Simulation summary

Cd(NH$_{3}$)$_{2}$I$_{2}$ in #12 by r²SCAN+rVV10 → number of electrons in occupied 4d states per Cd atom 10, centre of gravity of the occupied Cd 4d states with respect to the top of the valence band -7.31 eV, number of electrons in occupied 2p states per N atom 4.4, centre of gravity of the occupied N 2p states with respect to the top of the valence band -5.82 eV, number of electrons in occupied 1s states per H atom 0.5, centre of gravity of the occupied H 1s states with respect to the top of the valence band -6.99 eV
Ga$_{2}$GeO$_{4}$ in #40 by r²SCAN → number of electrons in occupied 4p states per Ge atom 1.2, centre of gravity of the occupied Ge 4p states with respect to the top of the valence band -2.75 eV, number of electrons in occupied 2p states per O atom 4.9, centre of gravity of the occupied O 2p states with respect to the top of the valence band -3.36 eV
Cu(NO3)2 in P-1 by r²SCAN+U+rVV10 → number of electrons in occupied 3d states per Cu atom 9.2, centre of gravity of the occupied Cu 3d states with respect to the top of the valence band -3.53 eV, number of electrons in occupied 2p states per N atom 1.8, centre of gravity of the occupied N 2p states with respect to the top of the valence band -8.28 eV, number of electrons in occupied 2p states per O atom 4.5, centre of gravity of the occupied O 2p states with respect to the top of the valence band -3.76 eV
La3BiS2 in P-3m1 by r²SCAN+rVV10 → number of electrons in occupied 5d states per La atom 2.0, number of electrons in occupied 4f states per La atom 0.2, lanthanum 4f band centre (filled states only, Fermi level at zero) -2.16 eV, number of electrons in occupied 6s states per Bi atom 1.5, bismuth 6s band centre (filled states only, Fermi level at zero) -10.66 eV, number of electrons in occupied 6p states per Bi atom 3.6
Tl$_{3}$(SeO$_{4}$)$_{2}$ in #166 by r²SCAN+rVV10 → number of electrons in occupied 6s states per Tl atom 1.7, thallium 6s band centre (filled states only, Fermi level at zero) -3.44 eV, number of electrons in occupied 6p states per Tl atom 0.6, thallium 6p band centre (filled states only, Fermi level at zero) -4.57 eV, number of electrons in occupied 4p states per Se atom 1.4, selenium 4p band centre (filled states only, Fermi level at zero) -6.77 eV
Sc$_{4}$FeIn$_{3}$ in #123 by r²SCAN → number of electrons in occupied 5p states per In atom 2.5, indium 5p band centre (filled states only, Fermi level at zero) -2.54 eV
CaScPd$_{2}$ in #123 by r²SCAN → number of electrons in occupied 3d states per Sc atom 1.8, scandium 3d band centre (filled states only, Fermi level at zero) -2.48 eV, number of electrons in occupied 4d states per Pd atom 9.5, palladium 4d band centre (filled states only, Fermi level at zero) -3.31 eV
Sm3TaO7 in Cmcm by r²SCAN → number of electrons in occupied 5d states per Sm atom 1.2, centre of gravity of the occupied Sm 5d states with respect to the top of the valence band -2.49 eV, number of electrons in occupied 5d states per Ta atom 2.3, centre of gravity of the occupied Ta 5d states with respect to the top of the valence band -3.90 eV, number of electrons in occupied 2p states per O atom 4.9, centre of gravity of the occupied O 2p states with respect to the top of the valence band -2.08 eV
YRhGe$_{3}$ in #107 by r²SCAN → number of electrons in occupied 4p states per Ge atom 2.7, germanium 4p band centre (filled states only, Fermi level at zero) -3.93 eV
CsS$_{2}$IO$_{8}$ in #12 by r²SCAN → number of electrons in occupied 2p states per O atom 4.8, centre of gravity of the occupied O 2p states with respect to the top of the valence band -2.99 eV
AgCl6InMn in P42nm by r²SCAN+U → number of electrons in occupied 4d states per Ag atom 9.9, centre of gravity of the occupied Ag 4d states with respect to the top of the valence band -1.56 eV, number of electrons in occupied 3d states per Mn atom 5.2, centre of gravity of the occupied Mn 3d states with respect to the top of the valence band -3.34 eV, number of electrons in occupied 5s states per In atom 0.8, centre of gravity of the occupied In 5s states with respect to the top of the valence band -7.28 eV
HfPtGa in P-62m by r²SCAN → number of electrons in occupied 5d states per Hf atom 2.9, hafnium 5d band centre (filled states only, Fermi level at zero) -3.22 eV, number of electrons in occupied 5d states per Pt atom 8.8, platinum 5d band centre (filled states only, Fermi level at zero) -4.52 eV, number of electrons in occupied 4s states per Ga atom 1.1, gallium 4s band centre (filled states only, Fermi level at zero) -7.46 eV
TiGeTe$_{6}$ in #12 by r²SCAN+rVV10 → number of electrons in occupied 3d states per Ti atom 2.9, centre of gravity of the occupied Ti 3d states with respect to the top of the valence band -1.94 eV, number of electrons in occupied 4s states per Ge atom 1.7, centre of gravity of the occupied Ge 4s states with respect to the top of the valence band -8.14 eV, number of electrons in occupied 4p states per Ge atom 2.4, number of electrons in occupied 5s states per Te atom 1.9
PrZn11 in I41/amd by r²SCAN → number of electrons in occupied 5d states per Pr atom 3.3, praseodymium 5d band centre (filled states only, Fermi level at zero) -2.44 eV, number of electrons in occupied 3d states per Zn atom 10, zinc 3d band centre (filled states only, Fermi level at zero) -8.01 eV
K$_{3}$Sc(BO$_{3}$)$_{2}$ in #164 by r²SCAN → number of electrons in occupied 2p states per O atom 5.0, centre of gravity of the occupied O 2p states with respect to the top of the valence band -2.75 eV
HfZr$_{3}$V$_{8}$ in #160 by r²SCAN → number of electrons in occupied 5d states per Hf atom 3.1, hafnium 5d band centre (filled states only, Fermi level at zero) -1.28 eV, number of electrons in occupied 4d states per Zr atom 3.2, zirconium 4d band centre (filled states only, Fermi level at zero) -1.23 eV, number of electrons in occupied 3d states per V atom 3.9, vanadium 3d band centre (filled states only, Fermi level at zero) -1.14 eV
YFe$_{4}$B$_{2}$ in #65 by r²SCAN → number of electrons in occupied 4d states per Y atom 2.2, yttrium 4d band centre (filled states only, Fermi level at zero) -3.41 eV, number of electrons in occupied 3d states per Fe atom 6.7, iron 3d band centre (filled states only, Fermi level at zero) -2.73 eV, number of electrons in occupied 2p states per B atom 2.6, boron 2p band centre (filled states only, Fermi level at zero) -3.36 eV
LiAc2Pt4Si3 in P-4m2 by r²SCAN → number of electrons in occupied 3p states per Si atom 2.8, silicon 3p band centre (filled states only, Fermi level at zero) -3.69 eV
Nd$_{3}$ReO$_{7}$ in #63 by r²SCAN → number of electrons in occupied 5d states per Nd atom 1.2, centre of gravity of the occupied Nd 5d states with respect to the top of the valence band -4.40 eV, number of electrons in occupied 5d states per Re atom 4.3, centre of gravity of the occupied Re 5d states with respect to the top of the valence band -4.73 eV, number of electrons in occupied 2p states per O atom 4.9, centre of gravity of the occupied O 2p states with respect to the top of the valence band -4.06 eV
C10H12O3 in P-1 by r²SCAN+rVV10 → number of electrons in occupied 2p states per C atom 2.8, centre of gravity of the occupied C 2p states with respect to the top of the valence band -4.85 eV, number of electrons in occupied 1s states per H atom 0.7, centre of gravity of the occupied H 1s states with respect to the top of the valence band -5.38 eV, number of electrons in occupied 2p states per O atom 4.5, centre of gravity of the occupied O 2p states with respect to the top of the valence band -4.85 eV
InGeWO$_{6}$ in #102 by r²SCAN+U → number of electrons in occupied 5s states per In atom 0.5, centre of gravity of the occupied In 5s states with respect to the top of the valence band -6.15 eV, number of electrons in occupied 5p states per In atom 0.7, centre of gravity of the occupied In 5p states with respect to the top of the valence band -4.69 eV, number of electrons in occupied 4s states per Ge atom 0.6, centre of gravity of the occupied Ge 4s states with respect to the top of the valence band -8.64 eV
Na$_{2}$AgCeBr$_{8}$ in #2 by r²SCAN+rVV10 → number of electrons in occupied 4d states per Ag atom 9.6, centre of gravity of the occupied Ag 4d states with respect to the top of the valence band -3.39 eV, number of electrons in occupied 5d states per Ce atom 2.0, number of electrons in occupied 4f states per Ce atom 1.0, centre of gravity of the occupied Ce 4f states with respect to the top of the valence band -1.41 eV, number of electrons in occupied 4p states per Br atom 5.4
Li$_{5}$Mn$_{2}$Fe$_{3}$O$_{10}$ in #2 by r²SCAN+U → number of electrons in occupied 3d states per Mn atom 5.0, centre of gravity of the occupied Mn 3d states with respect to the top of the valence band -3.64 eV, number of electrons in occupied 3d states per Fe atom 5.7, centre of gravity of the occupied Fe 3d states with respect to the top of the valence band -6.47 eV, number of electrons in occupied 2p states per O atom 5.2, centre of gravity of the occupied O 2p states with respect to the top of the valence band -3.44 eV
CsTh2(PO4)3 in C2/c by r²SCAN → number of electrons in occupied 5p states per Cs atom 6.0, centre of gravity of the occupied Cs 5p states with respect to the top of the valence band -5.21 eV, number of electrons in occupied 6d states per Th atom 1.3, centre of gravity of the occupied Th 6d states with respect to the top of the valence band -3.73 eV, number of electrons in occupied 5f states per Th atom 0.5, centre of gravity of the occupied Th 5f states with respect to the top of the valence band -2.39 eV